{"formula": "CLLC", "sg": "P4/mmm", "case": "-3% biaxial strain in the (001) plane", "xc": "DFT (PBE)", "strain along the (001) plane normal [%]": 1.501}